DFT results

Formula, Symmetry, Functional, Result
Ca3Ag3AsP2, "P-62m, No. 189", DFT (r2SCAN), Bader partial charge averaged over Ca sites 1.41 e; Bader partial charge averaged over Ag sites -0.12 e; Bader partial charge averaged over As sites -1.03 e; Bader partial charge averaged over P sites -1.43 e
CsNpSbO6, "Imma, No. 74", r²SCAN+U, Bader partial charge averaged over Cs sites 0.92 e; Bader partial charge averaged over Np sites 2.90 e; Bader partial charge averaged over Sb sites 3.12 e; Bader partial charge averaged over O sites -1.16 e
YNiIn, "Pnma, No. 62", DFT (r2SCAN), Bader partial charge averaged over Y sites 1.59 e; Bader partial charge averaged over Ni sites -1.13 e; Bader partial charge averaged over In sites -0.46 e
V12Si3P, "Pmmm, No. 47", DFT (r2SCAN), Bader partial charge averaged over V sites 0.51 e; Bader partial charge averaged over Si sites -1.48 e; Bader partial charge averaged over P sites -1.67 e
C20H36N4O10, P-1, r²SCAN+rVV10, Bader partial charge averaged over C sites 0.53 e; Bader partial charge averaged over H sites 0.21 e; Bader partial charge averaged over O sites -1.26 e; Bader partial charge averaged over N sites -1.36 e
Ca3Mg2In3, "Immm, No. 71", DFT (r2SCAN), Bader partial charge averaged over Ca sites 1.25 e; Bader partial charge averaged over Mg sites 1.13 e; Bader partial charge averaged over In sites -2.00 e
ZrNbGeC, "P-3m1, No. 164", DFT (r2SCAN), Bader partial charge averaged over Zr sites 1.66 e; Bader partial charge averaged over Nb sites 1.38 e; Bader partial charge averaged over Ge sites -1.03 e; Bader partial charge averaged over C sites -2.01 e
LaAu2Al4, "Pnma, No. 62", DFT (r2SCAN), Bader partial charge averaged over La sites 1.31 e; Bader partial charge averaged over Au sites -3.26 e; Bader partial charge averaged over Al sites 1.30 e
BiTaO4, Pnc2, DFT (r2SCAN), Bader partial charge averaged over Bi sites 2.06 e; Bader partial charge averaged over Ta sites 2.97 e; Bader partial charge averaged over O sites -1.26 e
C12H10N2S2Sn, "P-1, No. 2", r²SCAN+rVV10, Bader partial charge averaged over N sites -1.51 e; Bader partial charge averaged over H sites 0.05 e; Bader partial charge averaged over Sn sites 1.81 e; Bader partial charge averaged over C sites -0.10 e; Bader partial charge averaged over S sites 0.95 e
ScHf2Pt9, "P4/mmm, No. 123", DFT (r2SCAN), Bader partial charge averaged over Sc sites 1.73 e; Bader partial charge averaged over Hf sites 2.00 e; Bader partial charge averaged over Pt sites -0.64 e
Sr2TmNbO6, "Imm2, No. 44", DFT (r2SCAN), Bader partial charge averaged over Sr sites 1.65 e; Bader partial charge averaged over Tm sites 2.16 e; Bader partial charge averaged over Nb sites 2.88 e; Bader partial charge averaged over O sites -1.39 e
PtTi3S8, "R-3m, No. 166", r²SCAN+rVV10, Bader partial charge averaged over Pt sites 0.50 e; Bader partial charge averaged over Ti sites 1.87 e; Bader partial charge averaged over S sites -0.76 e
Li15Nb16O48, R3, DFT (r2SCAN), Bader partial charge averaged over Li sites 0.91 e; Bader partial charge averaged over Nb sites 2.88 e; Bader partial charge averaged over O sites -1.24 e
LaY4Ag5, "P4/mmm, No. 123", DFT (r2SCAN), Bader partial charge averaged over La sites 1.24 e; Bader partial charge averaged over Y sites 1.60 e; Bader partial charge averaged over Ag sites -1.53 e
La2Pt5Zn5, "Pmmm, No. 47", DFT (r2SCAN), Bader partial charge averaged over La sites 1.61 e; Bader partial charge averaged over Pt sites -0.92 e; Bader partial charge averaged over Zn sites 0.28 e
Fr2PtSb2, Cmcm, r²SCAN+rVV10, Bader partial charge averaged over Fr sites 0.72 e; Bader partial charge averaged over Pt sites -0.86 e; Bader partial charge averaged over Sb sites -0.29 e
LaNi2Ga2, "I4/mmm, No. 139", DFT (r2SCAN), Bader partial charge averaged over La sites 1.51 e; Bader partial charge averaged over Ni sites -0.71 e; Bader partial charge averaged over Ga sites -0.05 e
Co6NiAs4, "P-6m2, No. 187", DFT (r2SCAN), Bader partial charge averaged over Co sites 0.17 e; Bader partial charge averaged over Ni sites 0.34 e; Bader partial charge averaged over As sites -0.34 e
Sc3InO2, "Pmmn, No. 59", DFT (r2SCAN), Bader partial charge averaged over Sc sites 1.63 e; Bader partial charge averaged over In sites -2.00 e; Bader partial charge averaged over O sites -1.45 e
LaAg2SnGe, I4mm, DFT (r2SCAN), Bader partial charge averaged over La sites 1.54 e; Bader partial charge averaged over Ag sites -0.31 e; Bader partial charge averaged over Sn sites -0.35 e; Bader partial charge averaged over Ge sites -0.56 e
BaHfS3, "C2/m, No. 12", r²SCAN+rVV10, Bader partial charge averaged over Ba sites 1.56 e; Bader partial charge averaged over Hf sites 2.20 e; Bader partial charge averaged over S sites -1.25 e
CaFeIn4, Pmma, DFT (r2SCAN), Bader partial charge averaged over Ca sites 1.36 e; Bader partial charge averaged over Fe sites -0.26 e; Bader partial charge averaged over In sites -0.27 e
AuIn5S8, "F-43m, No. 216", DFT (r2SCAN), Bader partial charge averaged over Au sites 0.23 e; Bader partial charge averaged over In sites 1.43 e; Bader partial charge averaged over S sites -0.92 e
Zr3Ir4Ge2Si2, "Immm, No. 71", DFT (r2SCAN), Bader partial charge averaged over Zr sites 1.69 e; Bader partial charge averaged over Ir sites -1.34 e; Bader partial charge averaged over Ge sites -0.69 e; Bader partial charge averaged over Si sites 0.85 e
layered perovskite La2Ag2Ti3O10, -, DFT (r2SCAN), Bader partial charge averaged over Ag sites 0.69 e; Bader partial charge averaged over La sites 2.17 e; Bader partial charge averaged over Ti sites 2.31 e; Bader partial charge averaged over O sites -1.26 e
skutterudite SrCo4Sb12, -, DFT (r2SCAN), Bader partial charge averaged over Sr sites 1.38 e; Bader partial charge averaged over Co sites -0.20 e; Bader partial charge averaged over Sb sites -0.05 e
Ti11Ir4Zn9, "Cmmm, No. 65", DFT (r2SCAN), Bader partial charge averaged over Ti sites 1.25 e; Bader partial charge averaged over Ir sites -1.86 e; Bader partial charge averaged over Zn sites -0.70 e
PaTi2O6, "P-31m, No. 162", DFT (r2SCAN), Bader partial charge averaged over Pa sites 3.05 e; Bader partial charge averaged over Ti sites 2.21 e; Bader partial charge averaged over O sites -1.25 e
Ti4Co3Ir, "R-3m, No. 166", DFT (r2SCAN), Bader partial charge averaged over Ti sites 1.39 e; Bader partial charge averaged over Co sites -1.09 e; Bader partial charge averaged over Ir sites -2.29 e
La3Pd2Ge7, "P2/m, No. 10", DFT (r2SCAN), Bader partial charge averaged over La sites 1.51 e; Bader partial charge averaged over Pd sites -0.80 e; Bader partial charge averaged over Ge sites -0.42 e
Cu3SeAt, "Cm, No. 8", r²SCAN+rVV10, Bader partial charge averaged over Cu sites 0.27 e; Bader partial charge averaged over Se sites -0.58 e; Bader partial charge averaged over At sites -0.23 e